DFT results

gas-phase dissociative ionization e⁻ + ZnMe(SMe) → ZnMe + SMe⁺ (rearranged) + 2 e⁻ / r2SCAN-D4//ωB97X-D3(BJ) (remark: not checked against measurements) / thermochemical threshold energy at 0 K: 11.28 eV